Compound, Space group, Method, Remark, E_f [eV atom⁻¹], measured
Ti2CN, "P-3m1, No. 164", PET-OMat-S (machine-learned potential), -, -1.34, -
SrSeS, "Cc, No. 9", MACE-MPA-0 (machine-learned potential), -, -1.33, -
β-gallia, -, GGA-PBE, doubtful: it includes the strain energy of another functional's geometry, -1.76, formation enthalpy = -1080 kJ/mol (298 K)
Sn3GePb2, "Imm2, No. 44", r²SCAN, doubtful: it includes the strain energy of another functional's geometry, 0.13, -
2H-barium manganese trioxide, "P6_3/mmc, No. 194", rev-vdW-DF2, not the ground state; doubtful: it includes the strain energy of another functional's geometry, -2.47, -
ReSTe, "R3m, No. 160", r²SCAN+rVV10, doubtful: it includes the strain energy of another functional's geometry, -0.06, -
Eu3Pd7C2, R-3m, PBE+U, -, -0.25, -
Sc2GaAlN4 (scandium gallium aluminum nitride), "P3m1, No. 156", LAK, doubtful: it includes the strain energy of another functional's geometry, -1.41, -
LiTlTaP3 (lithium thallium tantalum phosphide), "Ama2, No. 40", GGA-PBEsol, -, -0.14, -
TaCuIrCo, Pmmm, GGA-PBE, -, -0.27, -
Sn2Si5, Imma, PET-OMat-S (machine-learned potential), -, 0.11, -
intermetallic Co9Ag, "Amm2, No. 38", PET-OMat-S (machine-learned potential), -, 0.14, -